DFT results

gaseous Sc(SH)3, name: tris(sulfanyl)scandium by binary-encounter-Bethe (BEB) theory on Hartree-Fock orbitals with an ωB97M-V threshold (remark: not checked against measurements; Hartree-Fock's electronic state may differ from DFT's) → total electron-impact ionization cross section at the peak 15.5 Å², electron impact energy at maximum σ_ion 61 eV
gaseous Si(OtBu)3, name: tris(tert-butoxo)silicon by binary-encounter-Bethe (BEB) theory on Hartree-Fock orbitals with an ωB97M-V threshold (remark: not checked against measurements) → total electron-impact ionization cross section at the peak 37.7 Å², electron impact energy at maximum σ_ion 80 eV
gaseous Rh(MeCp)(cod), name: (1,5-cyclooctadiene)(methylcyclopentadienyl)rhodium by binary-encounter-Bethe (BEB) theory on Hartree-Fock orbitals with an ωB97M-V threshold (remark: not checked against measurements; Hartree-Fock's electronic state may differ from DFT's) → total electron-impact ionization cross section at the peak 38.1 Å², electron impact energy at maximum σ_ion 75 eV
gaseous SnMe(NMe2), name: (dimethylamido)(methyl)tin by binary-encounter-Bethe (BEB) theory on Hartree-Fock orbitals with an ωB97M-V threshold (remark: not checked against measurements) → total electron-impact ionization cross section at the peak 15.2 Å², electron impact energy at maximum σ_ion 67 eV
gaseous ZnMe(hfac), name: (hexafluoroacetylacetonato)(methyl)zinc by binary-encounter-Bethe (BEB) theory on Hartree-Fock orbitals with an ωB97M-V threshold (remark: not checked against measurements) → total electron-impact ionization cross section at the peak 19.9 Å², electron impact energy at maximum σ_ion 108 eV
gaseous GeH2(OMe)2, name: dimethoxygermane by binary-encounter-Bethe (BEB) theory on Hartree-Fock orbitals with an ωB97M-V threshold (remark: not checked against measurements) → total electron-impact ionization cross section at the peak 12.4 Å², electron impact energy at maximum σ_ion 80 eV
gaseous AgMe, name: methylsilver by binary-encounter-Bethe (BEB) theory on Hartree-Fock orbitals with an ωB97M-V threshold (remark: not checked against measurements; Hartree-Fock's electronic state may differ from DFT's) → total electron-impact ionization cross section at the peak 8.43 Å², electron impact energy at maximum σ_ion 79 eV
gaseous SbH2(tBu), name: (tert-butyl)dihydridoantimony by binary-encounter-Bethe (BEB) theory on Hartree-Fock orbitals with an ωB97M-V threshold (remark: not checked against measurements) → total electron-impact ionization cross section at the peak 16.0 Å², electron impact energy at maximum σ_ion 67 eV
gaseous AlH(nBu), name: butylhydridoaluminium by binary-encounter-Bethe (BEB) theory on Hartree-Fock orbitals with an ωB97M-V threshold (remark: not checked against measurements) → total electron-impact ionization cross section at the peak 14.7 Å², electron impact energy at maximum σ_ion 66 eV
gaseous InMe(NMe3), name: methyl(trimethylamine)indium by binary-encounter-Bethe (BEB) theory on Hartree-Fock orbitals with an ωB97M-V threshold (remark: not checked against measurements) → total electron-impact ionization cross section at the peak 18.2 Å², electron impact energy at maximum σ_ion 72 eV
gaseous FeCl(CO)4, name: tetracarbonylchloroiron by binary-encounter-Bethe (BEB) theory on Hartree-Fock orbitals with an ωB97M-V threshold (remark: not checked against measurements; Hartree-Fock's electronic state may differ from DFT's) → total electron-impact ionization cross section at the peak 15.2 Å², electron impact energy at maximum σ_ion 97 eV
gaseous RuF3Cl, name: chlorotrifluororuthenium by binary-encounter-Bethe (BEB) theory on Hartree-Fock orbitals with an ωB97M-V threshold (remark: not checked against measurements; its ionization threshold is unsure; Hartree-Fock's electronic state may differ from DFT's; a ground state's spin is unsure) → total electron-impact ionization cross section at the peak 8.95 Å², electron impact energy at maximum σ_ion 104 eV
gaseous Se(OH)(OiPr), name: hydroxo(isopropoxo)selenium by binary-encounter-Bethe (BEB) theory on Hartree-Fock orbitals with an ωB97M-V threshold (remark: not checked against measurements) → total electron-impact ionization cross section at the peak 14.6 Å², electron impact energy at maximum σ_ion 79 eV
gaseous MoCl(CO)3, name: tricarbonylchloromolybdenum by binary-encounter-Bethe (BEB) theory on Hartree-Fock orbitals with an ωB97M-V threshold (remark: not checked against measurements; Hartree-Fock's electronic state may differ from DFT's) → total electron-impact ionization cross section at the peak 15.0 Å², electron impact energy at maximum σ_ion 86 eV
gaseous Mo(NtBu)(OH)2, name: (tert-butylimido)dihydroxomolybdenum by binary-encounter-Bethe (BEB) theory on Hartree-Fock orbitals with an ωB97M-V threshold (remark: not checked against measurements; Hartree-Fock's electronic state may differ from DFT's; a ground state's spin is unsure) → total electron-impact ionization cross section at the peak 20.8 Å², electron impact energy at maximum σ_ion 80 eV
gaseous nPrSH, name: 1-propanethiol by binary-encounter-Bethe (BEB) theory on Hartree-Fock orbitals with an ωB97M-V threshold → total electron-impact ionization cross section at the peak 12.0 Å²